Simulation summary

C₁₆H₂₀CoN₁₄S₂ (P1̄) by r2SCAN+rVV10 → formation energy -0.01 eV per atom
RbVCl₃ (P6₃/mmc) by r2SCAN+U+rVV10 → bulk over shear modulus 3.61, longitudinal sound speed 3.15 km/s, transverse sound speed 1.42 km/s, mean sound speed 1.60 km/s, Debye temperature 162 K, minimum lattice thermal conductivity 0.39 W/(m K)
Zr3Cu2Zn (Cmmm) by DFT-r2SCAN → net magnetic moment 0.28 μB per atom
CH4LiN3 (P21/c) by r2SCAN+rVV10 → electron mass (along b) 0.71 m_e, electron mass (at 10° from c) 0.76 m_e, electron mass (at 10° from the normal to the bc plane) 2.0 m_e
RbTi3NbO9 (Pmn21) by DFT-HSE06 → calculated least direct gap 4.38 eV, calculated band gap with spin-orbit coupling 4.09 eV
SrPt3In3 (P63/m) by DFT-r2SCAN → states at Fermi level with spin-orbit coupling 0.25 per eV per atom
CaPbTeO6 (P312) by DFT-r2SCAN → energy above hull 7 meV/atom, cohesive energy 4.32 eV/atom, density 6.19 g/cm³, formation energy with spin-orbit coupling -1.596 eV/atom
La₂MnIr₄Si₃ (P4̄m2) by DFT-r2SCAN → elastic constant (C11) 228 GPa, elastic constant (C12) 153 GPa, elastic constant (C13) 125 GPa, elastic constant (C33) 234 GPa, elastic constant (C44) 73.3 GPa, elastic constant (C66) 67.6 GPa